Compound & Space group & Functional & Calculated band gap [eV] \\
\hline
Li2Al2SeS3 & C2 & hybrid DFT (HSE06) & 4.36 \\